We ran LC-ωPBE-D3(BJ)/SMD//B3LYP-D4 on the aqueous cleavage of the Si-C bond of Si(OH)3-C≡CH (a cluster model of a low-k film, as made or after a plasma) by acid hydrolysis with H3O⁺ (3 further explicit waters, etchant at 1 mol/L, associative path) (remark: this method missed its lab check; probably too high, as the hydronium must stay beside the bond) and found that its free energy of activation ΔG_act (25 °C, max. rise from reactants or any prior minimum) is 155.7 kJ mol⁻¹ and its lg(k/s⁻¹) per bond from Eyring theory at 25 °C and c(etchant) = 1 mol/L is -14.5.
We ran PBE0-D3(BJ)/SMD//B3LYP-D4 on the Si-N cleavage reaction in silicon nitride wet etching by aqueous OH⁻ (model cluster Si(NH2)2(OH)-NHSiH3) (no further explicit waters, etchant at 1 mol/L, associative path) (remark: this method missed its lab check; with so few waters the separated reactants lie too high, so the etchant seems too reactive; ωB97M-V's Si-N barriers are far below those from measured etch rates) and found that its free energy of activation ΔG_act (25 °C, max. rise from reactants or any prior minimum) is 73.3 kJ mol⁻¹ and its lg(k/s⁻¹) per bond from Eyring theory at 25 °C and c(etchant) = 1 mol/L is -0.1.